Calculated properties

At the HSE06 level, a Sn–Zn defect pair (SnGa–ZnGa) in GaN (in its lowest form at each charge) (remark: not checked against measurements) shows an Ω_rel at q = 0 of 8.0 Å3, a dE_f/dε for biaxial strain in the (001) plane, tension positive, q = 0 of -156 meV/%, a lowest slope of formation energy vs. tensile strain among defect orientations, uniaxial stress along [100], charge 0 of -54 meV/% and a highest slope of formation energy vs. tensile strain among defect orientations, uniaxial stress along [100], charge 0 of -53 meV/%.
At the HSE06 level, Ba on Hf's site next to Ta on Hf's site in monoclinic HfO2 (P21/c) (in its lowest form at each charge) (remark: not checked against measurements) shows a relaxation volume at charge -1, Fermi level at the top of the valence band of 16.8 Å3, a relaxation volume (charge state -1, electron reservoir at the CBM) of 16.7 Å3, a slope of defect formation energy vs. (001) biaxial tensile strain, charge state -1, Fermi level at VBM of -324 meV/% and a linear coefficient of E_f(ε) for uniaxial stress in the [100] direction, ε > 0 in tension, charge state -1, ε_F at the VBM of -146 meV/%.